At the PBEsol level, Fe6 cluster adsorbed on clean MgO(100) (lowest total energy among the structures sampled, no cluster-surface reaction) (remark: the same calculation in r2SCAN+rVV10 missed its lab check) shows a −E_form per atom of the adsorbed cluster, relative to isolated adatoms (positive = stable) of 1.92 eV, an energy cost of splitting off one atom as an isolated adatom of 2.58 eV, an excess energy per atom relative to the bulk metal of 2.07 eV, an average binding energy per atom of the supported cluster, free-atom reference (positive = bound) of 3.59 eV and an energy to split into supported clusters of 3 and 3 atoms of 3.97 eV. According to rev-vdW-DF2, a 3-atom Ta cluster on Si(100)-(2×1):H with one H on each dimer atom (best structure found, including reacted configurations) (remark: the same calculation in r2SCAN+rVV10 missed its lab check; an atom lies within the surface; includes the cost of raising sunken adatoms to the surface; it reacts with the surface, and a lower structure may well be missing) has a −E_form per atom of the adsorbed cluster, relative to isolated adatoms (positive = stable) of 1.33 eV. According to r2SCAN+rVV10, Au_n (n = 4) on bare rutile-phase TiO₂(110) (lowest total energy among the structures sampled, no cluster-surface reaction) (remark: this method missed its lab check; depends on the slab's thickness) has a −E_form per atom of the adsorbed cluster, relative to isolated adatoms (positive = stable) of 1.47 eV, an energy cost of splitting off one atom as an isolated adatom of 2.09 eV, an excess energy per atom relative to the bulk metal of 1.31 eV, an average binding energy per atom of the supported cluster, free-atom reference (positive = bound) of 2.51 eV and an energy to split into supported clusters of 2 and 2 atoms of 0.74 eV. According to rev-vdW-DF2, a cluster of 3 Pd atoms on α-cristobalite SiO₂(101) with 4.9 surface F per nm² (lowest total energy among the structures sampled, no cluster-surface reaction) (remark: the same calculation in r2SCAN+rVV10 missed its lab check; an atom lies within the surface) has a −E_form per atom of the adsorbed cluster, relative to isolated adatoms (positive = stable) of 0.88 eV and an energy cost of splitting off one atom as an isolated adatom of 1.82 eV. At the r2SCAN+rVV10 level, a 4-atom Zn cluster on bare tetragonal W2N(001), of the β-Mo2N type (lowest form found, unreacted with the surface) (remark: this method missed its lab check; the program warned about an electronic state; the slab's magnetism may be an artefact; the surface is metastable, as it has a lower form) shows a −E_form per atom of the adsorbed cluster, relative to isolated adatoms (positive = stable) of 0.06 eV, an energy cost of splitting off one atom as an isolated adatom of 0.38 eV, an excess energy per atom relative to the bulk metal of -0.48 eV, an average binding energy per atom of the supported cluster, free-atom reference (positive = bound) of 2.17 eV and an energy to split into supported clusters of 2 and 2 atoms of 1.19 eV. At the PBEsol level, Nb5 cluster adsorbed on clean TaC(100) (lowest total energy among the structures sampled, no cluster-surface reaction) (remark: the same calculation in r2SCAN+rVV10 missed its lab check) shows a −E_form per atom of the adsorbed cluster, relative to isolated adatoms (positive = stable) of 1.59 eV, an energy cost of splitting off one atom as an isolated adatom of 1.20 eV, an excess energy per atom relative to the bulk metal of 1.03 eV and an energy to split into supported clusters of 3 and 2 atoms of 2.08 eV. At the r2SCAN+rVV10 level, a 5-atom Bi cluster on Mo(110), with half a layer of O in threefold hollows (2×1) (lowest form found, unreacted with the surface) (remark: this method missed its lab check; a larger cell may hold a lower, longer shape; rests on an intact structure that is metastable against reacting with the surface; the flat form isn't level) shows a −E_form per atom of the adsorbed cluster, relative to isolated adatoms (positive = stable) of -0.15 eV, an energy cost of splitting off one atom as an isolated adatom of -0.09 eV, an average binding energy per atom of the supported cluster, free-atom reference (positive = bound) of 2.77 eV and an energy to split into supported clusters of 3 and 2 atoms of -0.52 eV. At the r2SCAN+rVV10 level, a cluster of 6 In atoms on adsorbate-free Ge(100) in the p(2×2) buckled-dimer reconstruction (lowest total energy among the structures sampled, no cluster-surface reaction) (remark: this method missed its lab check; the flat form isn't level) shows a −E_form per atom of the adsorbed cluster, relative to isolated adatoms (positive = stable) of 0.35 eV, an energy cost of splitting off one atom as an isolated adatom of 0.31 eV, an average binding energy per atom of the supported cluster, free-atom reference (positive = bound) of 2.88 eV, an energy to split into supported clusters of 4 and 2 atoms of 0.03 eV and an energy to split into supported clusters of 3 and 3 atoms of -0.01 eV. At the PBEsol level, palladium cluster containing 4 atoms, supported on iridium(111) (lowest total energy among the structures sampled, no cluster-surface reaction) (remark: the same calculation in r2SCAN+rVV10 missed its lab check) shows a −E_form per atom of the adsorbed cluster, relative to isolated adatoms (positive = stable) of 0.26 eV, an energy cost of splitting off one atom as an isolated adatom of 0.40 eV, an excess energy per atom relative to the bulk metal of 0.22 eV, an average binding energy per atom of the supported cluster, free-atom reference (positive = bound) of 4.22 eV and an energy to split into supported clusters of 2 and 2 atoms of 0.62 eV. At the RPBE level, a 6-atom Fe cluster on bare CoSi2(111), ending in a Si-Co-Si trilayer (lowest form found, unreacted with the surface) (remark: the same calculation in r2SCAN+rVV10 missed its lab check; the flat form isn't level) shows a −E_form per atom of the adsorbed cluster, relative to isolated adatoms (positive = stable) of -0.69 eV, an energy cost of splitting off one atom as an isolated adatom of -0.61 eV, an excess energy per atom relative to the bulk metal of 0.13 eV, an average binding energy per atom of the supported cluster, free-atom reference (positive = bound) of 4.14 eV, an energy to split into supported clusters of 4 and 2 atoms of -0.52 eV and an energy to split into supported clusters of 3 and 3 atoms of -0.72 eV. According to PBEsol, Sb2 cluster adsorbed on clean ZrN(100) (lowest total energy among the structures sampled, no cluster-surface reaction) (remark: the same calculation in r2SCAN+rVV10 missed its lab check) has a −E_form per atom of the adsorbed cluster, relative to isolated adatoms (positive = stable) of -0.36 eV, an energy cost of splitting off one atom as an isolated adatom of -0.71 eV and an average binding energy per atom of the supported cluster, free-atom reference (positive = bound) of 3.15 eV. According to PBEsol, an adsorbed Mn_6 cluster on the clean (001) surface of C54-type TiSi₂ (lowest total energy among the structures sampled, no cluster-surface reaction) (remark: the same calculation in r2SCAN+rVV10 missed its lab check; rests on an intact structure that is metastable against reacting with the surface; the thin slab distorts; the surface is metastable, as it has a lower form) has a −E_form per atom of the adsorbed cluster, relative to isolated adatoms (positive = stable) of 0.63 eV, an energy cost of splitting off one atom as an isolated adatom of 0.79 eV, an average binding energy per atom of the supported cluster, free-atom reference (positive = bound) of 3.71 eV, an energy to split into supported clusters of 4 and 2 atoms of 0.49 eV and an energy to split into supported clusters of 3 and 3 atoms of 0.07 eV.